Formula, Case, Functional, Remark, Thickness below which it is more stable than the wurtzite (P63mc) phase (at that phase's density) [nm]
free film of body-centred tetragonal (P42/mnm) ZnO, "with water at a chemical potential of -1.5 eV from a free molecule's energy at 0 K, from bulk and surface energies alone", PBEsol on r2SCAN+rVV10 geometries, the same calculation in r2SCAN+rVV10 missed its lab check; rough under about 2 nm, 1.5